First-principles data

tetragonal CuGaSnTe4 (I-4), temperature: 600, bands: hse06, carriers: electrons, doping: 19 by perturbation theory (r²SCAN) → electronic contribution to the dielectric constant as entered in AMSET 12.1
rhombohedral MgSi4C4 (R-3m) by HSE06 with spin-orbit coupling where it matters, averaged at 300 K, over all directions → average hole effective mass (HSE06) 0.50 m_e